DFT results

formula & symmetry & case & method & remark & density of states within about 0.4 eV of the Fermi energy [states/eV per atom] \\
\hline
GeH$_6$Zn & R-3 & Sb substituting for Zn, 1 in 4 & HSE06 & - & 0.085 \\
AlAsIn$_3$N$_3$ & Pm & C substituting for As, 1 in 4 & r2SCAN & doubtful: the cells may differ in a second way, such as a distortion that only some of them made, so their differences needn't come from the stated change & 0.070 \\
Al$_4$GaIr$_5$ & P4/mmm & - & HSE12s & - & 0.260 \\
AsS$_5$Sc$_6$ & C2/m & - & rev-vdW-DF2 & - & 0.503 \\
LiZr$_3$ & I4/mmm & neutral Li-on-Zr antisite (site 2 of 2), 32-atom cell & HSE06 & - & 0.891 \\
Al$_4$CuNi$_2$Pt & P4mm & Ge substituting for Al (next to 6 Al and 8 Ni), 1 in 16 & HSE06 & - & 0.253 \\
LaNi$_2$ScSn$_2$ & C2/m & - & rMS-RPBEl & - & 0.558 \\
Ge$_3$Sn$_2$ & C2/m & P substituting for Ge (site 2 of 3), 1 in 18 & PBEsol & - & 0.189 \\